r²SCAN predicts that tetragonal Cd$_{5}$ZnO$_{6}$ (space group P$\bar{4}$m2) has a mean atomic volume of 19.0 A^3/atom.

r²SCAN predicts that Ge3Si (space group P-3m1) has a unit-cell parameter a of 3.959 angstrom, a unit-cell edge length c of 12.98 angstrom, a crystallographic density D$_{x}$ of 4.634 g/cm³ and an average nearest-neighbour interatomic distance of 2.408 angstrom.

GGA-PBEsol predicts that Mn2CoPt (space group P4/mmm) (remark: doubtful) has a density of states within about 0.4 eV of the Fermi energy of 1.316 states/eV per atom.

GGA-PBEsol predicts that tetragonal HfFeNiSi$_{2}$ (space group I$\bar{4}$m2) has a mean atomic volume of 13.2 A^3/atom.

GGA-PBEsol gives cubic NbTa$_{2}$ (space group Fd$\bar{3}$m) a highest Gamma-point phonon wavenumber of the calculated cell of 274.4 cm^-1, a Poisson's ratio (Hill) of 0.373, a polycrystalline longitudinal sound velocity of 4.438 km s⁻¹, an isotropic aggregate V$_{S}$ of 2.000 km s⁻¹ and an elastic Debye temperature θ$_{D}$ of 254.2 K.

GGA-PBEsol predicts that tetragonal YMoGe (space group P4/nmm) has a crystallographic density D$_{x}$ of 7.385 g/cm³, an average nearest-neighbour interatomic distance of 2.742 angstrom, a unit-cell parameter a of 3.887 angstrom, a unit-cell edge length c of 7.664 angstrom and an average distance from the Mo site to its 8 nearest neighbors of 2.709 angstrom.

HSE gives hexagonal BaMgCu (space group P$\bar{6}$m2) (remark: without LO-TO splitting) a highest Γ-point phonon frequency of 191 cm^-1.

r²SCAN predicts that tetragonal IrIn$_{6}$ (space group P4/mmm) ((110) plane strained biaxially by +1.5%) has a mean atomic volume of 24.3 A^3/atom.

r²SCAN gives tetragonal CrNi (space group P4/mmm) a density of states within about 0.2 eV of the Fermi energy of 1.198 states/eV per atom and a mean carrier speed at the Fermi energy of 2.752 10⁵ m/s.

HISS predicts that tetragonal YFe$_{2}$GeSi (space group I4mm) ((001) plane strained biaxially by +1.5%) (remark: doubtful: the cell isn't fully relaxed) has a density of states within about 0.2 eV of the Fermi energy of 0.440 states/eV per atom, a spin polarization near E$_{F}$ of -48.36 %, a max. atomic spin moment m$_{s}$ of 3.108 μ_B, an E$_{strain}$ of 70.02 meV/atom and an average in-plane stress (tensile positive) of 6.164 GPa.

HSE gives orthorhombic Zn$_{3}$Si (space group Pmm2) a density of states within about 0.2 eV of the Fermi energy of 0.266 states/eV per atom and a mean carrier speed at the Fermi energy of 12.41 10⁵ m/s.

GGA-PBEsol predicts that cubic ordered Ti$_{3}$In$_{0.5}$Ga$_{0.5}$N (space group Fm$\bar{3}$m) has a formation energy of -1.03 eV atom⁻¹.

DFT-LDA gives FePt2Ni2 (space group C2/m) a net spin moment of 0.85 μB/atom.

PET-MAD-S 1.6 (machine-learned potential) gives orthorhombic ordered Mg$_{0.5}$Hg$_{0.5}$Te$_{0.75}$Se$_{0.25}$ (space group Fmm2) an isotropic shear modulus μ (Hill approximation) of 13.40 GPa, an E$_{Hill}$ of 36.15 GPa, a highest Gamma-point phonon wavenumber of the calculated cell of 270.6 cm^-1, an alloy formation enthalpy from the P$\bar{4}$m2 parent compounds MgHgTe$_{2}$ and MgHgSe$_{2}$ of 6.865 meV/atom, a Poisson's ratio (Hill) of 0.348 and a polycrystalline longitudinal sound velocity of 3.163 km s⁻¹.

PET-MAD-S 1.6 (machine-learned potential) predicts that In2C (space group P63/mmc) has a formation energy of 0.68 eV atom⁻¹.

HSE predicts that orthorhombic TiVRhPt (space group Pmmm) has a density of states within about 0.4 eV of the Fermi energy of 0.757 states/eV per atom and an alloy formation enthalpy from the P4/mmm parent compounds V$_{2}$RhPt and Ti$_{2}$RhPt of 22.10 meV/atom.

DD-RSH-CAM gives triclinic ScBi$_{2}$SbS$_{6}$ (space group P1) (uniaxial [001] strain of -2.4%) a computed E$_{g}$ of 2.33 eV.

GGA-PBEsol predicts that LaRu2Ga2C (space group P4/mmm) has a lowest Γ-point phonon frequency excluding acoustic modes (imaginary reported as negative) of 117.8 cm^-1.

r²SCAN gives cubic Tl$_{2}$LiYI$_{6}$ (space group Fm$\bar{3}$m) (remark: doubtful) an electron effective mass m* of 0.43 mₑ.

r2SCAN+D3(BJ) predicts that triclinic ZnSbSe$_{2}$S (space group P$\bar{1}$) (remark: without LO-TO splitting) has a highest Γ-point phonon frequency of 362 cm^-1.

HSE gives trigonal LaAu$_{2}$AgGa$_{2}$ (space group P$\bar{3}$m1) a density of states within about 0.2 eV of the Fermi energy of 0.457 states/eV per atom.

GGA-PBEsol predicts that LaN2 (space group I4/mmm) (remark: without LO-TO splitting) has a highest Γ-point phonon frequency of 1256 cm^-1.

GGA-PBEsol predicts that HgZn2CdSSe3 (space group Cm) (+0.75% biaxial strain in the (001) plane) has a lowest Γ-point phonon frequency excluding acoustic modes (imaginary reported as negative) of 27.56 cm^-1.

r²SCAN gives orthorhombic Cs$_{2}$KMoBr$_{3}$F$_{3}$ (space group Fmm2) a formation energy of -2.26 eV atom⁻¹.